Calculated properties

formula; case; method; remark; result
the aqueous oxidation of the Cd-S bond of Cd(OH)(H2O)2-SH (a cluster model of CdS) by Br2; 3 further explicit waters, etchant at 1 mol/L, multistep oxidation; ωB97M-V/SMD//B3LYP-D4; "this method missed its lab check; includes the metal's uptake of water; the metal may hold too few waters"; "electronic energy of the fourth transition state relative to the separated reactants (Cd-O forms and Cd-S breaks) -223.2 kJ/mol; ΔE_elec of the product complex vs. separated reactants -253.4 kJ mol⁻¹"
Ge–Ge bond rupture on HF₂⁻ attack in aqueous medium (germanium represented by the cluster Ge(OH)₂F–GeH₃); associative pathway, 3 additional explicit waters, etchant concentration 1 mol/L; ωB97M-V/SMD//B3LYP-D4; this method missed its lab check; "electronic energy change from the separated reactants to the fourth transition state (transfer of hydrogen) 67.4 kJ mol⁻¹; ΔE_elec of the product complex vs. separated reactants -70.7 kJ mol⁻¹"
the aqueous cleavage of the Si-N bond of Si(NH2)3-N(SiH3)2 (a cluster model of silicon nitride) by water (helped by H3PO4); 3 further explicit waters, etchant at 1 mol/L, associative path; ωB97M-V/SMD//B3LYP-D4; this method missed its lab check; "electronic energy of the fourth transition state relative to the separated reactants (Si-O forms) -98.3 kJ/mol; ΔE(INT4, adduct) vs. separated reactants -139.9 kJ mol⁻¹; electronic energy of the fifth intermediate (adduct) relative to the separated reactants -173.6 kJ mol⁻¹; electronic energy of the sixth transition state relative to the separated reactants (H transfer) -132.1 kJ/mol"